Calculated properties

| Compound | Symmetry | Case | Method | Remark | Result |
|---|---|---|---|---|---|
| a-TiO2 with a surface OH coverage of 4.1 per nm² | - | reaction [C4H10O3P]* + Ru(tmm)(CO)3 → [C4H10O3P]Ru(tmm)(CO)2* + CO (Ru(tmm)(CO)3 = tricarbonyl(trimethylenemethane)ruthenium) at a full inhibitor layer of butylphosphonic acid (bound by BuPO3H2 + OH* → PC4H10O3* + H2O; 3.4 per nm²), less one molecule per cell,, lateral cell area: 1.46 nm² | HSE06-D3(BJ)//r2SCAN+rVV10 | not checked against measurements; a lower path may exist; a spectator ligand has slipped on or left its metal; from a constrained structure, not a true saddle; one patch of a glass that a learned potential made; the constraint may raise the top; the reference layer relaxed to a lower form; the true top may be higher | transition-state energy (relative to the separated reactants) 1.41 eV; activation barrier (from the adsorbed state) 1.97 eV |
| gas-phase dissociative electron attachment e⁻ + PMe2(NCO) → PMe(NCO) + CH3⁻ | - | - | ωB97M-V//ωB97X-D3(BJ) | not checked against measurements | thermochemical threshold energy at 0 K 3.02 eV |
| orthorhombic ordered Hf0.5Zr0.5O2 | Cmmm, no. 65 | Ti replacing Zr | HSE06 | - | distance from the Ti atom to its nearest neighbour, O (charge +2) 1.83 Å; displacement of the Ti atom from the lattice site (charge +2) 0.32 Å; distance from the Ti atom to its nearest neighbour, O (charge -1) 2.03 Å; displacement of the Ti atom from the lattice site (charge -1) 0.02 Å; distance from the Ti atom to its nearest neighbour, O (charge -2) 2.16 Å; displacement of the Ti atom from the lattice site (charge -2) 0.00 Å |
| gas-phase dissociative ionization e⁻ + SiMe2I → SiMeI + CH3⁺ + 2 e⁻ | - | - | ωB97M-V//ωB97X-D3(BJ) | not checked against measurements | thermochemical threshold energy at 0 K 12.05 eV |
| reaction MoCp(CO)(NO)* → Mo(CO)(NO)* + (Cp)* on Mo(110) | - | - | harmonic transition-state theory on optB88-vdW//rev-vdW-DF2 | the same calculation in rev-vdW-DF2 missed its lab check on barriers; a much lower path may exist; an earlier saddle may be higher; no saddle, and the path may rise further | log10 of the forward rate constant in s⁻¹ (200 °C) -7.9; log10 of the forward rate constant in s⁻¹ (300 °C) -4.4; log10 of the forward rate constant in s⁻¹ (400 °C) -1.9; log10 of the backward rate constant in s⁻¹ (300 °C, per site at unit coverages) -1.4 |
| antiparallel bilayer HfS2 with AbC AcB stacking | - | in-plane lattice strained -2% along both axes, site letters run upward, cations lowercase and anions uppercase | optB86b-vdW | not checked against measurements | valence band maximum relative to the vacuum above -6.237 eV; conduction band minimum relative to the vacuum above -5.399 eV |
| solid Si3NH9 (SMILES [SiH3]N([SiH3])[SiH3]) | - | molecular solid, P-1, 2 f.u. per primitive cell | rev-vdW-DF2 | - | mean Si-N bond length 1.747 Å; shortest intermolecular Si-Si contact 3.97 Å; shortest intermolecular Si-H contact 2.99 Å; shortest intermolecular H-H contact 2.62 Å |
| orthorhombic HfSi | Pnma, no. 62 | Hf-Si divacancy | r2SCAN | not checked against measurements; a lower path may exist | migration volume (along c) -3.7 Å³; Vineyard attempt frequency (along c) 790 THz; magnitude of the saddle's imaginary frequency (along c) 4.7 THz |
| amorphous indium gallium oxide with an atomic In:Ga ratio of 1:1 | - | In atom (bonded to 6 O; 3.81 Å from the defect) at an O vacancy (charge +2; the missing O was bonded to 2 In and 1 Ga; nearest metals In at 2.1 Å, In at 2.4 Å, Ga at 2.6 Å, Ga at 3.6 Å and In at 3.7 Å) | r2SCAN | not checked against measurements; a learned potential made the glass; includes a lasting rearrangement of the glass; without the cell's charged background, about 0.2 eV higher per unit of positive charge; with the core hole its sign may differ | initial-state In 1s binding-energy shift (relative to its element's mean in the defect-free film) 0.17 eV; initial-state In 1s binding-energy shift (relative to the same atom without the defect) -0.39 eV |
| N on O's site in amorphous In-Ga-Zn oxide (In:Ga:Zn = 5:1:6) | - | at an O site originally bonded to In at 2.03 Å, Zn at 2.05 Å, In at 2.09 Å, Zn at 2.44 Å | HISS | a learned potential made the glass; not checked against measurements, and a related check on crystals missed; one site in one model | reaction energy of filling the O vacancy (negative if favourable) (from ½N2, charge 0 when empty and -1 when filled, Fermi level at the conduction band minimum) 1.41 eV; reaction energy of filling the O vacancy (negative if favourable) (from ½N2, charge +2 when empty and -1 when filled, Fermi level at the conduction band minimum) 0.67 eV |
| zinc blende AlN co-doped with 12.5% Zn and 12.5% Si on the cation sites | - | unstressed, disorder represented by a single Al36Zn6Si6N48 quasirandom cell | PBEsol | the same calculation in HSE06 missed its lab check | theoretical band gap (counting any defect levels) 2.24 eV |
| clean (100) surface of TiN | - | reaction [C6H6N]* + Zr(NMe2)4 → NMe2* + [C6H6N]Zr(NMe2)3* (Zr(NMe2)4 = tetrakis(dimethylamido)zirconium) at a full inhibitor layer of aniline (bound by aniline → C6H6N* + ½ H2; 4.5 per nm²), less one molecule per cell,, 10 Pa gas pressure, 1.78 nm² cell | transition-state theory on r2SCAN+rVV10 | not checked against measurements; a product has no bond to the surface, and might desorb; an unconfirmed saddle; other bonds change too; with estimated vibrations | log10 of the reverse rate constant in s⁻¹ (250 °C) 5.3 |
| the aqueous reaction HCl + Mo(O)2(OH)(OMo(O)2(OH)) → Mo(O)2Cl(OH) + Mo(O)2(OH)2 | - | undissociated molecules at 1 mol/L in pure water, no explicit solvent | PBE0-D3(BJ)/SMD//B3LYP-D4 | checked against only a few measurements | Gibbs energy of reaction at 25 °C -12.9 kJ/mol |
| amorphous oxide with a metal composition of In:Ga:Zn = 1:3:6 | - | Zn atom (bonded to 4 O; 3.39 Å from the defect) at an O vacancy (charge 0; the missing O was bonded to 1 Ga and 3 Zn; nearest metals Zn at 1.5 Å, Ga at 1.5 Å, Zn at 2.0 Å, Zn at 2.3 Å and Zn at 3.4 Å) | HSE06 on r2SCAN geometries | such values missed their lab check; a learned potential made the glass | quadrupole coupling C_Q of ⁶⁷Zn 37.7 MHz |
| the gas-phase dissociation ZnMe(SiCl3) → Zn(SiCl3) + CH3 | - | - | r2SCAN-D4//ωB97X-D3(BJ) | not checked against measurements | bond dissociation energy at 0 K 2.82 eV |
| an isolated pair of neutral Br and La atoms | - | lowest electronic state found, head-on collision, by centre-of-mass energy | scalar-relativistic PBE0 | not checked against measurements | distance of closest approach (at 1 eV) 1.991 Å; distance of closest approach (at 3 eV) 1.921 Å; distance of closest approach (at 10 eV) 1.763 Å; distance of closest approach (at 30 eV) 1.537 Å; distance of closest approach (at 100 eV) 1.230 Å; distance of closest approach (at 300 eV) 0.944 Å |
| cubic Y3InC | Pm-3m, no. 221 | crystal structure from r2SCAN | LAK + Boltzmann transport with a constant mean free path | the same calculation in r2SCAN missed its lab check; its Fermi surface is small, so slight doping could change this greatly | ordinary weak-field Hall coefficient at 295 K (negative if electron-like) -159 ×10⁻¹⁰ m³/C |
| Xe–La pair (neutral atoms, isolated) | - | lowest state found, repulsive part of V(R), classical collision of moving La with stationary Xe, lab-frame projectile energy | scalar-relativistic r2SCAN | not checked against measurements | nuclear stopping cross section (at 206 eV) 706 eV Å²; nuclear stopping cross section (at 617 eV) 1270 eV Å²; nuclear stopping cross section (at 2058 eV) 2250 eV Å²; nuclear stopping cross section (at 6174 eV) 3550 eV Å² |
| bare Pt(111) | - | one impact of a neutral 6.8 eV Xe atom, incident at 30° from the normal, on a line that passes 1.11 Å from Pt at the top and 1.77 Å from Pt at the top, slab at 0 K, depths below the host's highest atom, negative above it | r2SCAN molecular dynamics | one trajectory, not a mean | gain in potential energy (at 1.3 fs) -0.05 eV; gain in potential energy (at 24 fs) -0.10 eV; gain in potential energy (at 44.4 fs) -0.10 eV; gain in potential energy (at 65 fs) 0.16 eV; gain in potential energy (at 86.3 fs) 1.13 eV; gain in potential energy (at 117.8 fs) 3.93 eV |
| gaseous CuCp(py) | - | name: (cyclopentadienyl)(pyridine)copper | B2GP-PLYP-D3(BJ)//ωB97X-D3(BJ) | not checked against measurements; the double hybrid and the other functionals disagree | vertical ionization energy 7.49 eV; adiabatic ionization energy 7.31 eV |
| V–Os pair (neutral atoms, isolated) | - | zero of energy at infinitely separated atoms, lowest electronic state obtained | scalar-relativistic MP2 | not checked against measurements; lacks spin-orbit coupling, which matters here; less sure, as one determinant describes the pair poorly; far from CCSD(T), as second order isn't enough | interaction energy (1.8 Å apart) -5.562 eV |
| reaction star-C4* → CCC* + C* on Si-terminated C54-TiSi2(111) | - | star-C4: three bare carbon atoms around a fourth | optB88-vdW//rev-vdW-DF2 | the same calculation in rev-vdW-DF2 missed its lab check; the surface itself rearranges | activation barrier from the adsorbed reactant 0.78 eV |
| the reaction AlH(CH3)Cl* → AlHCl* + CH3* on Al/Ni-terminated NiAl(110) | - | - | RPBE//rev-vdW-DF2 | this method puts whole depositions too far uphill | reaction energy (each species adsorbed separately) 0.73 eV |
| the gas-phase dissociation Ta(OMe) → Ta + OCH3 | - | - | r2SCAN-D4//ωB97X-D3(BJ) | not checked against measurements; includes a large, rough spin-orbit shift; an atom's spin-orbit lowering may be too small | bond dissociation energy at 0 K 4.29 eV |
| a-SiO2 with a surface OH coverage of 4.1 per nm² | - | reaction [C6H4N3]* + MoO2Cl2 → Cl* + [C6H4N3]MoO2Cl at a full inhibitor layer of benzotriazole (bound by benzotriazole + OH* → C6H4N3* + H2O; 2.1 per nm²), less one molecule per cell,, 10 Pa gas pressure, 1.45 nm² cell | transition-state theory on ωB97M-V//r2SCAN+rVV10 | not checked against measurements; an unconfirmed saddle; one patch of a glass that a learned potential made; the reference layer relaxed to a lower form; the slab has a lower form; with estimated vibrations | log10 of the rate constant of the reaction from the adsorbed state in s⁻¹ (400 °C) 1.3 |
| single Br-for-Si substitution in the terminating Si plane of IrSi(011) | - | lattice parameters b < a < c, Br moves off the lattice site on relaxation | RPBE on rescaled rev-vdW-DF2 geometries | the same calculation in rev-vdW-DF2 missed its lab check on pure metals | substitution energy (Br taken from gaseous HBr minus ½ H2, Si returned to solid Si) 1.34 eV |
| reaction Al(C2H5)2(EtCp)* → Al(C2H5)2* + (EtCp)* on Al/Ir-terminated IrAl(110) | - | - | rev-vdW-DF2 | this method missed its lab check | activation barrier from the adsorbed reactant 0.70 eV; energy of the transition state relative to the gas-phase reactant -2.65 eV |
| gaseous Ti(NMe2)4(NH2Me) | - | - | PBE0-D3(BJ) | - | shortest Ti-N distance (centre to ligand) 1.920 Å; longest Ti-N distance (centre to ligand) 2.420 Å; intrinsic atomic orbital charge on the central Ti 1.33 e; Bader charge on the central Ti 2.15 e |
| amorphous InGaZnO4 | - | O atom (bonded to 1 In, 1 Ga and 2 Zn; 2.61 Å from the defect) at interstitial H (charge -1; as H on metal; nearest metals Ga at 1.6 Å, Zn at 1.8 Å, Zn at 2.9 Å, Ga at 3.1 Å and Zn at 3.5 Å) | r2SCAN | not checked against measurements; a learned potential made the glass; usually not the lowest form at this charge; includes a lasting rearrangement of the glass; without the cell's charged background, about 0.2 eV higher per unit of positive charge; with the core hole its sign may differ | initial-state O 1s binding-energy shift (relative to its element's mean in the defect-free film) 0.14 eV; initial-state O 1s binding-energy shift (relative to the same atom without the defect) 0.01 eV |
| the aqueous cleavage of the Si-O bond of Si(OH)2-O in the ring Si(OH)2O(SiH2O)4 (a cluster model of SiO2) by F⁻ | - | 3 further explicit waters, etchant at 1 mol/L, associative path | ωB97M-V/SMD//B3LYP-D4 | this method missed its lab check | electronic energy of the reactant complex relative to the separated reactants -69.1 kJ/mol; electronic energy of the first transition state relative to the separated reactants (Si-F forms) -59.0 kJ/mol; electronic energy of the intermediate relative to the separated reactants (adduct) -71.6 kJ/mol; electronic energy of the second transition state relative to the separated reactants (Si-O breaks) -27.1 kJ/mol; electronic energy of the product complex relative to the separated reactants -53.8 kJ/mol |
| BPSG with an atomic ratio B:P:Si = 3:2:14 (modeled as Si28B6P4O75) | - | reaction Si-O + H2 → Si-H + H-O of one molecule with one Si-O bond, for cleavage of one 1.6 Å bond selected for a low transition-state energy, where the attacked Si has 4 O neighbors and the departing O has 2 Si neighbors, with an Si–O–Si angle of 149° | r2SCAN+rVV10 | this method missed its lab check on reaction energies; the glass is a bond-switching model | free energy of reaction (each gas at 1 bar, 25 °C) 1.49 eV; free energy of reaction (each gas at 1 bar, 400 °C) 1.97 eV; free energy of reaction (each gas at 1 bar, 900 °C) 2.63 eV |
| pristine iridium (111) substrate | - | F atom (bonded to C; one of 6 alike) of intact adsorbed hexafluoroacetylacetone (enol), coverage = 0.98/nm2 | r2SCAN+rVV10 | - | bond length F-C 1.34 Å; height above the adsorbate-free surface's top heavy atom 3.3 Å |